First-principles data

[GAM] In2TeSe (space group R-3m), (11-20) surface, 6.4 Å film: WF = 4.48 eV
[HSE06+D3(BJ)] ScHCl (space group No. 166), freestanding sheet, 1 layer (remark: doubtful): WF = 3.42 eV
[r²SCAN] rhombohedral nickel subselenide(0001) (space group No. 155), 4.7 Å film: WF = 5.27 eV
[r2SCAN+D3(BJ)] Ta2Ru(110) (space group No. 123), 9.0 Å film: WF = 4.54 eV
[WC] Cu2SiSe4(101) (space group No. 121), 18.9 Å film: WF = 5.54 eV
[PBEsol] IrCo5Ni (space group I4mm), (100) surface, 6.3 Å film: WF = 4.65 eV
[BEEF-vdW] HfAgZn(10-10) (space group No. 189), 13.4 Å film: WF = 4.30 eV
[r2SCAN+SOC] Ta2W (space group I4/mmm), (001) surface, 9.8 Å film: WF = 3.94 eV
[optB88-vdW] Y2ScRh3, (010) slab, about 14 Å thick ({110} on the underlying cubic axes), with Co for the outermost Rh: WF = 3.49 eV
[HSE06] ZrAu2Ga, (110) slab, about 9 Å thick, with Pd for the outermost Au: WF = 3.94 eV
[rMS-RPBEl] CaMgAuIn(110) (space group No. 12), 8.2 Å film: WF = 3.67 eV
[HSE06] La3Y2, (10-11) slab, about 9 Å thick ({733} on the underlying cubic axes), with Lu for the outermost Y: WF = 3.13 eV
[HSE06] AgCu2(110) (space group No. 139), 5.7 Å film: WF = 4.41 eV
[LDA] zirconium dodecaboride (ZrB12) (space group No. 225), (001) surface, 3.7 Å film: WF = 6.10 eV
[HISS] CaNi2Ga2, (100) slab, about 8 Å thick, with Sr for the outermost Ca: WF = 3.62 eV
[HSE06] Sr2LaF8(001) (space group No. 71), 6.1 Å film: WF = 7.33 eV